First-principles data

We ran r2SCAN+rVV10 on Ti2NbAl9 [Fmmm] (remark: doubtful: it includes the strain energy of another functional's geometry) and found that its mixing energy relative to TiAl3 and NbAl3 in the I4/mmm structure is 0.164 meV per atom.